When melt-quenched amorphous Zr₂₁.₃Ba₁₂.₄Ti₃.₇O₆₂.₅ is calculated with r²SCAN+rVV10 (remark: a learned potential made the glass), the glass-limit thermal conductivity at 300 K from Cahill's formula is 0.78 W/m-K, the Cahill-Pohl lower limit to the thermal conductivity at high T is 0.85 W/m-K, the longitudinal sound velocity vl is 4.72 km/s and the shear sound velocity is 2.44 km/s.
When a-FeCoB (atomic ratio Fe:Co:B = 53:31:16) is calculated with DFT-r2SCAN (remark: a learned potential made the glass; this method failed its lab check), the lattice thermal conductivity at 300 K is 0.98 W/m-K.
When melt-quenched amorphous GeTe (atomic ratio Ge:Te = 42:58) is calculated with r²SCAN+rVV10 (remark: a learned potential made the glass), the mass density ρm is 5.574 g cm⁻³, the Young's modulus E is 28.922 GPa, the average atomic coordination is 2.820, the bond length (mean) is 2.712 Å and the ΔEf is 0.054 eV per atom.
We ran r²SCAN+rVV10 on a-As37Ga23S40 (remark: a learned potential made the glass) and found that its dens. is 3.85 g cm⁻³.